GGA-PBE gives tetragonal CePtSi in No. 109 a magnetization M of 0.17 μ_B/atom. HSE06+D3 predicts that cubic Tl2ZnS4 in No. 227 has a magnetization M of 0.00 μ_B/atom. GGA-PBE gives cubic TiH (titanium monohydride) in No. 225 a magnetization M of 0.00 μ_B/atom. r²SCAN gives tetragonal K2MgSi2O6 in No. 121 a magnetization M of 0.00 μ_B/atom. r²SCAN gives orthorhombic MgNiGeO4 in No. 74 a magnetization M of 0.00 μ_B/atom. r²SCAN predicts that cubic KNaCaSn in No. 216 has a magnetization M of 0.00 μ_B/atom. r²SCAN gives PaCoGe in C2/m a magnetization M of 0.00 μ_B/atom. r2SCAN+rVV10 gives orthorhombic Mg2Al2SbN5 in No. 33 a magnetization M of 0.00 μ_B/atom. r²SCAN predicts that hexagonal HfOsP in No. 189 has a magnetization M of 0.00 μ_B/atom. r2SCAN+rVV10 gives tetragonal KN3 (potassium azide) in No. 123 a magnetization M of 0.00 μ_B/atom. r2SCAN+U gives Sr4Fe3MoO12 in P4/mmm a magnetization M of 0.20 μ_B/atom. r²SCAN predicts that triclinic BaAcScHfO6 in No. 2 has a magnetization M of 0.00 μ_B/atom. GGA-PBE predicts that tetragonal Ta2VO6 in No. 136 has a magnetization M of 0.00 μ_B/atom. r²SCAN gives cubic Na2In3 in No. 213 a magnetization M of 0.00 μ_B/atom. r²SCAN predicts that orthorhombic BaMnON in No. 63 has a magnetization M of 0.00 μ_B/atom. r²SCAN predicts that tetragonal CaLu4ON4 in No. 129 has a magnetization M of 0.00 μ_B/atom. r²SCAN predicts that ThCoAl in P-62m has a magnetization M of 0.00 μ_B/atom. GGA-PBEsol predicts that cubic PtCuBe2 in No. 225 has a magnetization M of 0.00 μ_B/atom. r²SCAN gives TaMo2B2 in P4/mbm a magnetization M of 0.00 μ_B/atom. GGA-PBE predicts that triclinic Na4TiO4 (sodium orthotitanate) in No. 2 has a magnetization M of 0.00 μ_B/atom. r2SCAN+U gives rhombohedral LiInO2 (lithium indium oxide) in No. 166 a magnetization M of 0.00 μ_B/atom. r²SCAN predicts that orthorhombic KNbO3 (potassium niobate) in No. 38 has a magnetization M of 0.00 μ_B/atom. r²SCAN predicts that YNiBeSi2 in I-4m2 has a magnetization M of 0.00 μ_B/atom. HSEsol predicts that FrKAu2Cl6 in P1 has a magnetization M of 0.00 μ_B/atom.